First-principles data

hexagonal AlN (P6_3mc, No. 186), iron on the aluminum site at the undissociated basal-plane screw dislocation, Burgers vector 1/3⟨11-20⟩, line along ⟨11-20⟩, core structure: shuffle set, in the middle of a six-membered ring, one defect per 12.4 Å of line; r2SCAN; distance between Fe and its closest neighboring atom at the core, charge -1 2.03 Å; Loewdin partial charge of the iron atom at the dislocation core, for overall defect charge -1 1.29 e; Hirshfeld magnetic moment of Fe at the dislocation core in charge state -1 3.45 μB; lowest-energy site to core center distance (q = -1) 1.3 Å; excess Voronoi volume, in the undecorated dislocation core, of the lowest-energy site for defect charge -1 3.4 %
an extra Mo atom in amorphous La2Si2O7, charge 0, mean over cells; HSE06 on r²SCAN geometries (remark: not checked against measurements; a learned potential made the glass); migration barrier over 10 Å from the lowest-energy site 2.72 eV
Re(0001) (clean surface), ordered monolayer of the phosphonic acid C6H7O3P (R-PO(OH)2 → RPO3H* + ½ H2, R = phenyl), 5.08 molecules per square nanometre, with 2 in the computational cell; rev-vdW-DF2 (remark: this kind of calculation missed its lab check; such tilts were far too large); mean polar angle of the tail axes w.r.t. the surface normal 2.5 deg
α-Al2O3 (R-3c), Rh on Al's site, charge +2, spin 1, about C1 symmetry, nucleus: Al with 6 O at 1.81 to 2.03 Å, 2.88 Å from the atom with the most spin; HSE06; ²⁷Al nuclear quadrupole coupling constant (NQCC) -3.24 MHz; EFG asymmetry parameter η 0.22; integrated spin magnetization in the atom's Voronoi volume 0.003 electrons; N_s↑ − N_s↓ in the atom's PAW sphere 0.001 electrons; local p-channel spin population (PAW-sphere projection) 0.002 electrons
adsorbate-free Ta (110) facet, surface Ta atom (bonded to 10 Ta, and to 2 C and 2 O of the adsorbate; level with the adsorbate-free surface's top heavy atom) beside the adsorbed product of the step Ru(dmbd)(CO)3 → Ru(dmbd)(CO)2* + CO* (dmbd = 2,3-dimethylbutadiene), 0.81 nm⁻² coverage; r²SCAN ΔSCF on r²SCAN+rVV10 geometries (remark: its lab check passed, but had no case like this; the product may have lower forms); initial-state term of ΔE_B(Ta 4f7/2) relative to the substrate line 0.87 eV; final-state contribution to the Ta 4f7/2 core-level shift relative to the substrate peak 0.03 eV
amorphous CaMgSi2O6, reaction Ca-O + NH3 → Ca-NH2 + H-O of one molecule with one Ca-O bond, mean over 3 typical bonds; rev-vdW-DF2 on r²SCAN+rVV10 geometries (remark: the same calculation in r2SCAN+rVV10 missed its lab check on reaction energies; a learned potential made the glass; the search is unsure in glasses with a metal; many such bonds gave no path; at some sites the attacked bond doesn't fully break; at some sites it includes a lasting rearrangement of the glass); energy of the product minus that of the free molecule plus the empty glass 1.66 eV
cubic ordered In0.25Al0.75As (P-43m, No. 215), Co_Al, ordered alloy, chemical potentials referenced to the elemental phases; rev-vdW-DF2 with HSE06 band edges (remark: not checked against measurements); formation energy ΔE_f with the Fermi level at the center of the bandgap 2.13 eV; most stable charge state with the Fermi level at midgap -1 e
reaction Ir(C2H4)2(acac)* → Ir(C2H4)(acac)* + C2H4* on Ir(211) precovered with 2.2 B per nm², 1.82 nm² cell, acac: acetylacetonate; r²SCAN+rVV10//rev-vdW-DF2 (remark: the same calculation in rev-vdW-DF2 missed its lab check on clean surfaces' barriers; DFT didn't follow the whole path; the clean surface's value is doubtful); E_TS(covered) − E_TS(clean), both relative to the gas phase 0.18 eV
hydroxylated monoclinic HfO2(-111), with 2.3 terminal OH and 2.3 bridging OH per nm², reaction O-Hf(OtBu)3* + H2O → O-Hf(OH)(OtBu)2* + tBuOH (co-reactant's ligand exchange; following O-H* + Hf(OtBu)4 → O-Hf(OtBu)3* + tBuOH; the grafted Hf is bonded to two O of the surface), 1.31 nm² cell; RPBE//r²SCAN+rVV10 (remark: r2SCAN+rVV10 missed its lab check on barriers; a higher saddle may lie on the way; the barrier may be largely the molecule's release from another site; the saddle may be that of another motion); activation barrier relative to the adsorbed state 1.08 eV; apparent barrier referenced to separated reactants 0.52 eV; reverse activation energy from the adsorbed products 1.60 eV
the aqueous equilibrium [B(C6H5O2)(OH)2] ⇌ [B(C6H4O2)(OH)2]⁻ + H⁺, ligand, in any protonation state: catecholate; PBE0-D3(BJ)/SMD//B3LYP-D4 with no outer waters and a literature proton hydration energy (remark: the same calculation in ωB97M-V/SMD missed its lab check; the method's mean absolute error on like measurements is 4.1 log units); acidity constant pK_a at 25 °C 3.3
zinc-blende ZnS (F-43m), Pb on Zn's site, charge +2; r2SCAN; mean QTAIM charge q(S) of 4 atoms 2.5 Å from the centre of the defect -0.79 e; mean QTAIM charge q(Zn) of 11 atoms 3.9 Å from the centre of the defect 0.94 e
0.25 ML O(hcp)/Ru(0001)-(2×2), F atom (bonded to S; one of 2 alike) of intact adsorbed SF4, 0.99 nm⁻² coverage; r²SCAN+rVV10 (remark: at best metastable, as a reacted form is lower; a bond of the surface opens); F–S bond length 1.61 Å; height relative to the topmost heavy atom of the surface before adsorption 2.0 Å
gas-phase proton-transfer reaction Si(OCH3)4 + CH3CH2OH → Si(OCH2CH3)(OCH3)3 + CH3OH; transition-state theory with Eckart tunneling on r²SCAN-D4//ωB97X-D3(BJ) (remark: the same calculation in ωB97M-V missed its lab check on rates); log10 k at 100 °C (high-pressure limit, k in cm³ molecule⁻¹ s⁻¹) -26.6; log10 k at 200 °C (high-pressure limit, k in cm³ molecule⁻¹ s⁻¹) -24.3; log10 k at 300 °C (high-pressure limit, k in cm³ molecule⁻¹ s⁻¹) -22.7; log10 k at 400 °C (high-pressure limit, k in cm³ molecule⁻¹ s⁻¹) -21.6
non-centrosymmetric orthorhombic Pca21 ZrO2 with S on 1.56% of the anion positions, zero external stress, Zr32O63S periodic cell, one domain, index 1 for the long axis and 3 for the polar axis, pointing along P relative to fluorite; r2SCAN (remark: not checked against measurements); piezoelectric charge constant d33 -2.3 pm/V; piezoelectric charge constant d31 -3.7 pm/V; piezoelectric charge constant d32 -3.2 pm/V; piezoelectric charge constant d15 -3.8 pm/V; piezoelectric charge constant d24 9.1 pm/V; thin-film piezoelectric coefficient d33,f along c, substrate-clamped -4.37 pm/V
GaN, nearest-neighbor Ca_Ga–F_i pair, charge -1, spin 1/2, about C1 symmetry, nucleus: N with 3 Ga at 1.89 to 2.04 Å and 1 Ca at 2.40 Å, with the most spin; HSE06; local p-channel spin population (PAW-sphere projection) 0.524 electrons
low-cristobalite SiO2(101) (single-silanol coverage: 4.9 nm⁻²), band of the C-H stretch of CH3 bonded to N (mixed with the symmetric C-H stretch of CH3 bonded to N; the lower in wavenumber of 2 such; one mode per cell) at the reacting site after the step Zr-O-H* + Hf(NMe2)4 → Zr-O-Hf(NMe2)3* + HNMe2 (earlier: ZrCl4 binds at O-H and loses Cl as HCl, then H2O replaces the grafted group's Cl with OH, releasing HCl (three times)), simulation cell of 1.6 nm²; rev-vdW-DF2 (remark: such values missed their lab check in r2SCAN+rVV10; the product may have lower forms); ω_harm 2846 cm-1
m-ZrO2, nearest-neighbor F_O–N_O pair, charge -1, spin 1/2, on the O site with 4 Zr at a mean 2.21 Å and the O site with 3 Zr at a mean 2.09 Å, about C1 symmetry, nucleus: Zr with 7 O at 2.05 to 2.30 Å, 3.3 Å from the atom with the most spin; HSE06 (remark: hardly checked against measurements for such a metal; much of the isotropic part may be the PAW potential's error; the isotropic part is numerically unsure by about 3 MHz; the orbital term is left out, and may be large; the isotropic part lacks core polarization); ⁹¹Zr Fermi contact term A_iso 13.2 MHz
clean Si(100)-p(2×2) with buckled dimers, band of the Si-N stretch of N bonded to two C and Si (mixed with the symmetric N-C stretch of CH3 bonded to N; one mode per cell) at the reacting site after the step HfCp(NMe2)3 → Hf(C5H5)(NMe2)2* + NMe2*, simulation cell of 1.2 nm²; r²SCAN+rVV10 (remark: the product may have lower forms); bond length averaged over the stretching bonds 1.755 Å; Cartesian IFC between the bonded atoms in the bond direction 17.1 eV/Å²; relative contribution of the named vibration to the band 67 %
polar orthorhombic (Pca21) Hf0.75Zr0.25O2 with Mg on 6.25% of the cation sites and compensating vacancies on 3.12% of the O sites, stress-free, one quasi-random Hf23Zr7Mg2O62 cell, uniform polarization reversal with oxygen crossing the cation planes, through Pbcm; HSE06 on r²SCAN+rVV10 geometries (remark: not checked against measurements); switching barrier E_b 184.5 meV per formula unit
4H-SiC (P6_3mc, No. 186), nearest-neighbor Mg_Si–Sc_Si pair, 4H, charge state 0, S = 3/2, hexagonal and quasi-cubic Si sites, approximately Cs symmetry; HSE06 (remark: the ground state is unsure); integrated spin density summed over all C sites 2.73 electrons; integrated spin density summed over all Mg sites 0.13 electrons; integrated spin density summed over all Sc sites 0.07 electrons; integrated spin density summed over all Si sites 0.07 electrons
monoclinic BiSbTe3 (P2/m, No. 10), Pd_Bi, chemically ordered alloy; DD-RSH-CAM (remark: an unsure finite-size correction; a charge may not be stable; this method missed its lab check on levels); zero-phonon line for hole capture in charge state -2 0.30 eV; relaxation energy for hole capture in charge state -2 0.29 eV; classical hole capture barrier (q = -2) 0.00 eV
near-interface Si dangling bond backed by three Si, HfO2 on Si(001), 0.6 Å into the Si from interface 1, the upper (001) face of Si against HfO2, total charge -1, reaction: Si-H + H in a bond of the channel → bare Si + H2; HISS (remark: one path at one site in one model; the products have a lower arrangement; the same calculation in HSE06 missed its lab check); reverse barrier 0.84 eV; E_FS − E_IS 0.22 eV
A-type La2O3, nearest-neighbor Hf_La–H_i pair, charge -1, spin 1/2, about Cs symmetry, nucleus: La with 7 O at 2.39 to 2.93 Å, with the most spin, mean of 2 alike; r²SCAN on HSE06 geometries (remark: a lower, rearranged state exists; the cell is far too small for this state); integrated spin magnetization in the atom's Voronoi volume 0.118 electrons
interstitial H in amorphous Ga-Zn oxide (Ga:Zn = 5:1), 174-atom sample no. 2; HISS + transition-state theory with r²SCAN prefactors (remark: a learned potential made the glass; the activation energy is too high, to judge by measurements); base-10 logarithm of the defect diffusivity in cm²/s at 100 °C in the +1 charge state -14.3; base-10 logarithm of the defect diffusivity in cm²/s at 200 °C in the +1 charge state -11.7; base-10 logarithm of the defect diffusivity in cm²/s at 300 °C in the +1 charge state -10.0; base-10 logarithm of the defect diffusivity in cm²/s at 400 °C in the +1 charge state -8.9
cubic HfN (Fm-3m, No. 225), chromium interstitial migration; r2SCAN (remark: not checked against measurements); activation energy for migration in three dimensions 0.75 eV; solution energy at the highest saddle point, relative to bulk Cr 9.25 eV
BaTiO3 (perovskite, 8 f.u.) with 1 In-for-Ti and 1 Nb-for-Ti substitutions, energetically preferred among the configurations studied, no residual stress, space group No. 8 (Cm), a ≤ b ≤ c (pseudocubic), monodomain at 0 K with strain held fixed; PBEsol (remark: the same calculation in r2SCAN+rVV10 missed its lab check; seems to include a switch that may be irreversible; the cell is polar, so this may be a frozen ferroelectric's response); b-axis relative permittivity between −1 and +1 MV/cm 147; polarization change ΔP along b under a field of 1 MV/cm applied in the stiffer sense 4.71 μC/cm²; b-axis energy storage density (ESD) at 1 MV/cm in the stiffer sense 2.18 J/cm³; field-induced polarization at 1 MV/cm along b in the softer sense 21.19 μC/cm²; energy storage density at 1 MV/cm along b, in the softer direction 7.19 J/cm³
[Ag(C2H3O2)(OH)]− in water, linear, singlet, ligand bound by 1 carboxyl O; ligand, in any protonation state: acetate; ωB97M-V/SMD//B3LYP-D4 with no outer waters; intrinsic atomic orbital (IAO) charge of the Ag atom 0.65 e; q(CH3COO), IAO -0.83 e; OH ligand charge (IAO) -0.81 e; charge of the most positive hydrogen atom in the intrinsic atomic orbital basis 0.365 e
a 3-atom Fe cluster on bare TaC(100), unreacted with the surface; r²SCAN+rVV10 (remark: this method missed its lab check); energy difference between heaped or upright and flat-lying structures (former minus latter) 2.00 eV
Au at the Σ3 (111)[1-10] symmetric tilt grain boundary in bcc Mo, one solute atom per 0.69 nm²; PBEsol (remark: only its sign in r2SCAN was checked against measurements); Rice-Wang ΔW_sep per solute, no solute migration to a better surface site after cleavage (< 0 embrittling) -0.46 eV
amorphous In-Ga-Zn oxide (In:Ga:Zn = 3:2:1), In atom (bonded to 6 O at 2.10 to 2.43 Å), defect-free, quenched sample 6; r2SCAN (remark: such values missed their lab check, which had only other elements; a learned potential made the glass; the sign means little, as η is near 1); quadrupole coupling constant C_Q of ¹¹⁵In 226 MHz; EFG asymmetry parameter η 0.90
gallium zinc oxide (amorphous, 2 Ga per 1 Zn), Zn atom (with a share of the trapped electrons; neighbours O at 1.98, 1.99 and 2.14 Å; nearest metal Ga at 2.44 Å; 3.31 Å from the defect) at interstitial H (charge -1; as a hydroxyl; nearest metals Ga at 2.4 Å, Zn at 2.7 Å, Ga at 2.7 Å, Ga at 3.0 Å and Zn at 3.1 Å); LAK ΔSCF on r²SCAN geometries (remark: not checked against measurements; a learned potential made the glass; metals trap two of the electrons; without the cell's charged background, about 0.2 eV higher per unit of positive charge); ΔE_B(Zn 2p) with respect to the pristine-film Zn average -0.17 eV
gallium zinc oxide (amorphous, 1 Ga per 1 Zn), O atom (neighbours Ga at 1.81 Å (which has 4 O), Zn at 1.91 Å (4 O), Zn at 1.93 Å (4 O); 3.2 Å from the defect) at an O vacancy holding one H (charge +1; as H on metal; the missing O was bonded to 2 Ga and 1 Zn; nearest metals Ga at 1.8 Å, Ga at 1.9 Å, Zn at 2.6 Å, Zn at 2.9 Å and Ga at 3.3 Å); LAK ΔSCF on r²SCAN geometries (remark: not checked against measurements; a learned potential made the glass; without the cell's charged background, about 0.2 eV higher per unit of positive charge); ΔE_B(O 1s) with respect to the pristine-film O average -0.33 eV